First-principles data

We ran r²SCAN+rVV10 on the band of the bend of OH bonded to two Al (the 3rd highest in wavenumber of 3 such; one mode per cell) at the reacting site after the step O-H* + SiMe3(NMe2) → O-SiMe3* + HNMe2 on hydroxylated α-Al2O3(0001) surface with 15.3 bridging OH groups per nm² (1.4 nm² per periodic cell) (remark: such values missed their lab check in r2SCAN+rVV10; the product may have lower forms; less sure, as it couples to atoms that were held) and found that its harmonic frequency is 761 cm^-1. When the gas-phase dissociation IrCp(PF3) → IrCp + PF3 is calculated with PBE0-D3(BJ)//ωB97X-D3(BJ) (remark: not checked against measurements; a ground state's spin is unsure), the bond cleavage energy at 0 K is 2.95 eV. We ran LDA on tetragonal (P42/nmc) HfO2 with Sr on 3.12% of the cation sites and compensating vacancies on 1.56% of the O sites (clamped to the polar phase's (111) plane at +1% biaxial strain, in its own lowest orientation, one quasi-random Hf31SrO63 cell) (remark: not checked against measurements; the tetragonal cell is distorted, and is tetragonal only on average) and found that its smallest pseudocubic lattice constant is 5.048 Å, its intermediate edge length of the pseudocubic cell is 5.060 Å and its longest pseudocubic lattice parameter is 5.110 Å. When adsorbed BCl3 on unpassivated Ge(100) with a p(2×2) buckled-dimer reconstruction (coverage 0.78 per nm², reacted: split into BCl2 (on Ge) and Cl (on Ge), 1 B-Cl bond opened) is calculated with r²SCAN+rVV10 (remark: this method missed its lab check; other products may be lower), the adsorption energy with surface reaction, referenced to the gas-phase molecule (exothermic negative) is -1.49 eV. When an O atom (neighbours Ga at 1.87 Å (which has 3 O), Zn at 1.90 Å (3 O), In at 2.11 Å (5 O); 2.89 Å from the defect) at an O vacancy (charge +1; the missing O was bonded to 2 In, 1 Ga and 1 Zn; nearest metals Ga at 1.9 Å, In at 2.1 Å, Zn at 2.5 Å, In at 2.7 Å and Ga at 3.0 Å) in amorphous In-Ga-Zn oxide (In:Ga:Zn = 1:1:2) is calculated with HSE06 on r²SCAN geometries (remark: a learned potential made the glass; this form is never the stable one in HSE06), the integrated s spin density within the atom's PAW sphere is 0.006 electrons and the p-electron spin moment of the atom within its PAW sphere is 0.037 electrons. We ran HSE06 ΔSCF on r²SCAN geometries on P_Si–V_Si in low quartz (silicon dioxide) (charge -3, atom: Si with 5 O at 1.63 to 1.83 Å, 1.8 Å from the defect) (remark: such values missed their lab check; an unsure alignment; the frozen core may make Si's shifts 10 to 20% too large) and found that its Si 2p core-electron binding energy shift (ΔCEBE) relative to the pristine lattice is -2.19 eV. When the reaction Ta((CH3)3CN)(NH)* → Ta((CH3)3CN)N* + H* on N-terminated ε-TaN(10-11) is calculated with optB88-vdW//rev-vdW-DF2 (remark: the same calculation in rev-vdW-DF2 missed its lab check), the Ea from the adsorbed reactant is 0.99 eV. When an In atom (neighbours O at 2.05, 2.12 and 2.16 Å; H at 1.71 and 2.39 Å; nearest metal Zn at 2.99 Å; 1.71 Å from the defect) at an O vacancy holding two H (charge 0; as two H on metals; the missing O was bonded to 3 In and 1 Ga; nearest metals Ga at 1.9 Å, In at 2.3 Å, In at 2.3 Å, In at 2.4 Å and In at 3.5 Å) in amorphous indium gallium zinc oxide with an atomic ratio of In:Ga:Zn = 5:1:3 is calculated with r2SCAN (remark: such values missed their lab check, which had only other elements; a learned potential made the glass), the C_Q(¹¹⁵In) is -441 MHz and the ηQ is 0.65. We ran HSE06 on N-vacancy defect near the interface between Al2O3 and GaN(0001) (6.1 Å into GaN from interface 2, N-polarity (000-1) face of GaN touching Al2O3, 4 bonds to Ga) (remark: one site in one model; this method missed its lab check) and found that its vertical trap level above EV of GaN, charge state 0 → -1 is 3.83 eV, its reorganization energy in the final charge state, q = 0 → -1 is 0.71 eV, its vertical trap level above EV of GaN, charge state -1 → 0 is 2.35 eV, its reorganization energy in the final charge state, q = -1 → 0 is 0.77 eV and its ΔQ = (Σ mi ΔR_i²)^½ between charge states 0 and -1 is 2.9 amu^½ Å. When the gas-phase reaction PdCl2(PMe3)2 → PdCl2(PMe3) + PMe3 is calculated with r²SCAN-D4//PBE0-D3(BJ) (remark: not checked against measurements), the enthalpy of bond dissociation at 298 K is 173.2 kJ mol⁻¹. When SiH(NMe2)3 adsorbed on bare W(110) (undissociated, 0.88 molecules/nm²) is calculated with vdW-DF2 (remark: at best metastable, as a reacted form is lower in r2SCAN+rVV10), the shortest N(adsorbate)-W(surface) bond length is 2.42 Å. We ran rev-vdW-DF2 on an ordered monolayer of the phosphonic acid C18H39O3P (R-PO(OH)2 → RPO3H* + ½ H2, R = octadecyl) on adsorbate-free Au(111) surface (grafting density 4.58 molecules/nm², 1 per simulation cell) (remark: without the herringbone reconstruction) and found that its gauche defect count of the molecular tails is 0 per cell, its mean molecule–substrate bond count is 2 per molecule and its average adsorbate–substrate bond length d(O–Au) is 2.27 Å. When SiCl4 adsorbed on fluorinated β-Ga2O3(010), with 2.9 terminal F and 8.7 bridging F per nm² (coverage 0.73 per nm², intact) is calculated with RPBE-D3//r²SCAN+rVV10 (remark: not checked against measurements; the surface is metastable, as it has a lower form; at best metastable, as a reacted form is lower in r2SCAN+rVV10), the E_ads (negative for stable adsorption) is -0.16 eV. We ran RPBE//rev-vdW-DF2 on the reaction CH2OH* → HCHO* + H* on Si-terminated TaSi2(10-12) and found that its Ea from the adsorbed reactant is 0.84 eV. When single Ca atom on freestanding monolayer 1H-WSe2 with a V_W defect is calculated with r²SCAN+rVV10 (remark: not checked against measurements; assumes that the spin changes freely; leaving the opening costs more), the penetration barrier through the sheet from the most stable site is 2.49 eV. When the 8-formula-unit anatase TiO2 cell containing 2 Al_Ti and 1 oxygen vacancy (V_O) (energetically most favorable arrangement found, stress-free (P-1), referred to the ideal anatase cell with a ≤ b) is calculated with PBEsol (remark: not checked against measurements; the anatase cell is partly reconstructed; a lower form of the anatase cell exists), the lattice constant a is 3.428 Å, the lattice parameter b is 3.646 Å, the c-axis lattice constant is 10.265 Å, the volume per f.u. is 31.32 Å³ and the largest absolute difference between a cell angle and 90° is 12.0 degrees. When a Zn atom (bonded to 4 O at 1.91 to 2.10 Å) (the higher in coupling of 2 such) in amorphous In-Ga-Zn oxide (In:Ga:Zn = 5:1:6) (defect-free, quenched sample 3) is calculated with LAK on r²SCAN geometries (remark: such values missed their lab check; a learned potential made the glass), the ⁶⁷Zn NMR quadrupolar coupling parameter C_Q is 26.3 MHz. We ran r²SCAN with semicore states on an In atom (bonded to 5 O at 2.07 to 2.21 Å) in non-crystalline In2O3 (defect-free quenched configuration #1) (remark: such values missed their lab check, which had only other elements; a learned potential made the glass) and found that its C_Q(¹¹⁵In) is 161 MHz. We ran r²SCAN+rVV10 on the reaction 1/2 Br2(g) → Br(surface) on initially bare Cu(110), after adsorbing 1.4 Br per nm² (0.72 nm² cell) (remark: this method missed its lab check) and found that its mean differential reaction energy over the range from zero to this coverage is -2.35 eV. When a Zn atom (with a share of the trapped electrons; neighbours O at 2.01 and 2.12 Å; nearest metal Zn at 2.44 Å; 1.78 Å from the defect) at an O vacancy (charge 0; the missing O was bonded to 1 Ga and 2 Zn; nearest metals Zn at 1.8 Å, Zn at 2.4 Å, Ga at 3.5 Å, Zn at 3.6 Å and Zn at 3.6 Å) in amorphous InGaZnO4 is calculated with r2SCAN (remark: not checked against measurements; a learned potential made the glass; it may ionize in a larger cell; includes a lasting rearrangement of the glass; with the core hole its sign may differ), the Zn 1s BE shift (initial state only) vs. mean Zn BE of the defect-free film is 0.61 eV and the initial-state Zn 1s core-level binding energy shift relative to the same atom in the defect-free structure is 0.50 eV. When breakdown of N2 already adsorbed on mixed aluminum/rhodium-terminated RhAl(110) into 2 adsorbed nitrogen atoms is calculated with harmonic transition-state theory on rev-vdW-DF2 (remark: this method missed its lab check on barriers; a much lower path may exist), the log10 of the rate constant of the forward reaction in s⁻¹ at 200 °C is -21.0, the log10 of the rate constant of the forward reaction in s⁻¹ at 300 °C is -15.3, the log10 of the rate constant of the forward reaction in s⁻¹ at 400 °C is -11.3, the base-10 logarithm of the per-site reverse rate constant in s⁻¹ at 300 °C and unit coverages is -8.9 and the log10 of the reactive sticking coefficient at 300 °C is -26.1. We ran ωB97M-V//r²SCAN+rVV10 on Ti(NMe2)4 adsorbed on β-Si3N4(0001) with 6.0 F and 6.0 NH per nm² (coverage 0.67 per nm², intact) (remark: not checked against measurements) and found that its E_ads (negative for stable adsorption) is -0.74 eV. We ran HSE06 on r²SCAN+rVV10 geometries on tetragonal (P42/nmc) HfO2 with Gd on 12.5% of the cation sites and Ta on 12.5% of the cation sites (stress-free, one quasi-random Hf24Gd4Ta4O64 cell) (remark: not checked against measurements; 4f levels left out) and found that its calculated band-gap energy (counting any defect levels) is 5.42 eV. We ran rev-vdW-DF2//r²SCAN+rVV10 on the reaction O-H* + HfCp(NMe2)3 → O-Hf(C5H5)(NMe2)2* + HNMe2 (HfCp(NMe2)3 = (cyclopentadienyl)tris(dimethylamido)hafnium) at a full inhibitor layer of butanoic acid (bound by nPrCOOH + OH* → C4H7O2* + H2O; 5.0 per nm²), less one molecule per cell, on a-HfO2 with a surface OH coverage of 6.7 per nm² (in-plane cell area 1.19 nm²) (remark: not checked against measurements; a surface atom is drawn up, over an unknown barrier; one patch of a glass that a learned potential made) and found that its ΔE_rxn (separated reactants → adsorbed products) is 0.18 eV and its net reaction energy with reactants and products at infinite separation is 0.09 eV. We ran rev-vdW-DF2 on COH adsorbed on N/Ti-terminated TiN(100) and found that its shortest adsorbate-to-substrate C–N bond distance is 1.37 Å, its shortest adsorbate-to-substrate C–Ti bond distance is 2.23 Å, its length of the C–O bond in the adsorbed state is 1.43 Å and its length of the O–H bond in the adsorbed state is 0.97 Å. We ran r²SCAN on r²SCAN+rVV10 geometries on Be on the Ga site at the 180° domain boundary on the (10-10) plane in wurtzite GaN (zigzag IDB*, defect charge -1 e, 1 defect/99 Å² of domain wall, wall constrained to stay flat while moving) (remark: not checked against measurements; uncorrected for its images' field, which can attract the wall) and found that its migration barrier for the domain-wall step through the defect, easier direction is 3.219 eV, its energy barrier for the domain wall to step through the defect in the harder direction is 3.355 eV, its ΔE_barrier for the DW to pass the defect, overall, easier direction is 3.566 eV and its overall migration barrier of the domain wall past the defect in the harder direction is 3.566 eV. When an O atom (in HO2; bonded to O, and to 2 Ru of the surface) of reacted O2 (turned into HO2 (with H from the slab, on Ru)) on Ru(0001) with 1 ML of H in fcc sites (adsorbed at an areal density of 0.99/nm²) is calculated with RPBE ΔSCF on r²SCAN+rVV10 geometries (remark: not checked against measurements; other products may be lower), the ΔEB(O 1s) relative to O bound to 2 H in H2O(g), with the adsorbate-free work function φ added to the Fermi-referenced EB is -3.74 eV. We ran DD-r²SCAN + one-dimensional multiphonon theory with HSE06 coupling on Sr on Ga's site in wurtzite GaN (space group P63mc) (net spin 1 μB at charge 0 and 0 μB at charge -1) (remark: from an extrapolated curve; near or past the s-wave limit, so it only shows fast capture; such values missed their lab check badly, and real capture can be far faster) and found that its direct multiphonon hole capture cross-section at 300 K, charge state -1 is 1.2e-14 cm². We ran r2SCAN on the Ga_Co defect in CaF2-type cobalt disilicide (remark: not checked against measurements) and found that its defect relaxation volume is 9.5 Å³, its rate of change of formation energy with (001) in-plane biaxial tensile strain is -93 meV/% and its strain coefficient of the formation energy for uniaxial stress along [100], tension positive is -29 meV/%. When HCOOH* → CHOH* + O* on Mo(110) already carrying 5.3 × 10¹⁴ Cl adatoms/cm² (slab cell with a surface area of 1.12 nm²) is calculated with RPBE//rev-vdW-DF2 (remark: the layer rearranges into a higher form than its reference, and a lower one may exist; the barrier may be too high, as the path starts above the reactants' lowest state), the Ea from the adsorbed reactant is 0.21 eV. We ran r2SCAN on interstitial W in 4H-SiC (space group P63mc) (4H polytype, neutral) and found that its smallest eigenvalue of the on-site force-constant matrix of W is 26.4 eV/Å², its intermediate principal on-site spring constant k_mid of tungsten is 52.5 eV/Å² and its on-site IFC of W (stiffest axis) is 52.5 eV/Å². We ran r²SCAN+rVV10//rev-vdW-DF2 on Si2H6* dissociation to 2 SiH3* on the Si termination of Mo3Si(110) (remark: the same calculation in rev-vdW-DF2 missed its lab check; an earlier saddle may be higher) and found that its apparent activation barrier, referenced to the gas-phase reactant is -1.74 eV.